tetragonal ScFePd₄Ga₂ (P4/mmm) | DFT-r2SCAN | DOS(EF) 0.52 per eV per atom
tetragonal ScMg₂Zr (P4/mmm) | DFT-r2SCAN | DOS(EF) 0.86 per eV per atom
tetragonal Fe₅Pt₄ (I4/mmm) | DFT-r2SCAN | DOS(EF) 0.59 per eV per atom
orthorhombic Zr₃NiIr₂Zn₂In (Amm2) | DFT-r2SCAN | DOS(EF) 0.60 per eV per atom